First-principles data

* AlBAs2 (No. 160): SCAN volume per atom 18.2 Å³/atom
* Al3P2As (No. 156): PBE0@PBE calculated E_g (direct) 3.798 eV
* Ni6Pd2Ge7Si (No. 6): r²SCAN density of states within about 0.4 eV of the Fermi energy 0.294 states/eV per atom
* Sn2SiGe3 (No. 8), uniaxial strain ε = +1.5% along [010]: PBEsol volume per atom 26.1 Å³/atom
* GeSi7 (No. 160), under biaxial strain of -1.6% in the (0001) plane: Tersoff (force field) volume per atom 19.9 Å³/atom
* Cu2LaSi2 (No. 139), uniaxial strain ε = +4.5% along [110]: PBEsol (remark: doubtful) uniaxial stress (tension positive) 5.805 GPa
* GaAlAsSb (P3m1): PBE+D4 (remark: doubtful: the gap is so narrow that the bands may be inverted) hole eff. mass (directional harmonic avg.) 0.135 m0
* GaCu2Ag (No. 216): PBEsol volume per atom 13.6 Å³/atom
* MnB2 (No. 191): r²SCAN total magnetic moment per atom 0.00 Bohr magnetons per atom; vs measured: saturation moment per atom = 0.0633 μB (AlB2 type)
* Ti5ZrN6 (No. 12): PBEsol unit-cell parameter a 5.236 angstrom, lattice constant b 9.068 angstrom, c-axis length 5.233 angstrom, ρ 5.879 g/cm³, average nearest-neighbour interatomic distance 2.092 angstrom, lattice angle β of the conventional cell 109.5 °
* AgRbCl2 (No. 164): PBE average electron effective mass 0.38 m0
* Ti2PbSrO6 (No. 44): SevenNet-0 (machine-learned potential) (remark: without LO-TO splitting) top zone-centre optical mode 784 cm⁻¹